r²SCAN+rVV10 run on amorphous SiO2 with 4.1 OH per nm², Si3H8 adsorbed, 1.45 nm² cell (remark: one patch of a glass that a learned potential made; the slab has a lower form) finished: d_min(H_mol–H_surf) = 1.86 Å
r²SCAN+rVV10 run on β-Si3N4(0001) with 6.0 OH and 6.0 NH per nm², (cyclopentadienyl)tris(dimethylamido)hafnium adsorbed, 1.50 nm² cell (remark: the slab has a lower form) finished: d_min(H_mol–H_surf) = 1.99 Å, net QTAIM (Bader) charge of the adsorbed species = 0.03 e